First-principles data

| formula | system | theory | remark | result |
|---|---|---|---|---|
| amorphous InGaZnO4 with a low mass density of 4.75 g cm⁻³ | H atom (no metal; nearest O at 2.91 and 3.33 Å; H at 0.747 Å) at an O vacancy with two H 3.0 Å away (charge +1; as H2; the missing O was bonded to 1 Ga and 2 Zn; the metals nearest to the vacant site are Ga at 1.8 Å, Zn at 2.6 Å, Zn at 2.8 Å, In at 3.1 Å and Ga at 3.7 Å) | LAK on r2SCAN geometries | a learned potential made the glass; the structure isn't a minimum in HSE06; this form is never the stable one in HSE06 | s contribution to the local spin moment in the PAW sphere 0.001 electrons |
| a-InGaZnO (In:Ga:Zn = 1:4:1) | Ga atom (neighbours O at 1.87, 1.88, 2.00 and 2.17 Å; H at 1.68 Å; nearest metal Ga at 2.94 Å; 1.68 Å from the defect) at an O vacancy holding one H (charge 0; as H on metal; the missing O was bonded to 1 In, 1 Ga and 1 Zn; nearest metals In at 1.9 Å, Ga at 1.9 Å, Zn at 2.3 Å, Ga at 3.5 Å and Ga at 3.7 Å) | r2SCAN | a learned potential made the glass; it may ionize in a larger cell; this form is never the stable one in HSE06 | s contribution to the local spin moment in the PAW sphere 0.021 electrons; atomic p spin population (PAW sphere) 0.025 electrons; d contribution to the atomic spin moment inside the PAW sphere 0.004 electrons |